When La$_{3}$Mg$_{2}$Ag in No. 65 is calculated with r²SCAN, the hyperbolic spectral bandwidth Δ(ħω) is 0.00 eV and the ⟨ε$_{2}$^inter⟩ (800–2500 nm) is 34.

We ran r2SCAN+rVV10 on AuSb in No. 63 and found that its hyperbolic spectral bandwidth Δ(ħω) is 0.00 eV and its ⟨ε$_{2}$^inter⟩ (800–2500 nm) is 37.

We ran r²SCAN on LaZrRh2 in P4/mmm and found that its hyperbolic spectral bandwidth Δ(ħω) is 0.00 eV and its ⟨ε$_{2}$^inter⟩ (800–2500 nm) is 36.

When Mg$_{3}$NiPd$_{2}$In$_{3}$ in No. 189 is calculated with r²SCAN, the hyperbolic spectral bandwidth Δ(ħω) is 0.00 eV and the ⟨ε$_{2}$^inter⟩ (800–2500 nm) is 44.

We ran r²SCAN on Mg$_{2}$In$_{9}$Bi in No. 123 and found that its hyperbolic spectral bandwidth Δ(ħω) is 0.00 eV and its ⟨ε$_{2}$^inter⟩ (800–2500 nm) is 93.

We ran r²SCAN on Y$_{4}$GeN$_{3}$ in No. 194 and found that its hyperbolic spectral bandwidth Δ(ħω) is 0.00 eV and its ⟨ε$_{2}$^inter⟩ (800–2500 nm) is 21.

When Pd$_{4}$Cu$_{3}$Sb$_{2}$ in No. 12 is calculated with r²SCAN, the hyperbolic spectral bandwidth Δ(ħω) is 0.00 eV and the ⟨ε$_{2}$^inter⟩ (800–2500 nm) is 37.

When ScRh$_{2}$In in No. 123 is calculated with r²SCAN, the hyperbolic spectral bandwidth Δ(ħω) is 0.00 eV and the ⟨ε$_{2}$^inter⟩ (800–2500 nm) is 40.

When TaNb$_{12}$Pt$_{3}$ in No. 47 is calculated with r²SCAN, the hyperbolic spectral bandwidth Δ(ħω) is 0.00 eV and the ⟨ε$_{2}$^inter⟩ (800–2500 nm) is 71.

We ran r²SCAN on SrNi2Si2 in Cmcm and found that its hyperbolic spectral bandwidth Δ(ħω) is 0.00 eV and its ⟨ε$_{2}$^inter⟩ (800–2500 nm) is 19.

We ran r²SCAN on Ni9InGa2 in P4/mmm and found that its hyperbolic spectral bandwidth Δ(ħω) is 0.00 eV and its ⟨ε$_{2}$^inter⟩ (800–2500 nm) is 56.

When La$_{7}$Sn$_{3}$ in No. 12 is calculated with r²SCAN, the hyperbolic spectral bandwidth Δ(ħω) is 0.00 eV and the ⟨ε$_{2}$^inter⟩ (800–2500 nm) is 37.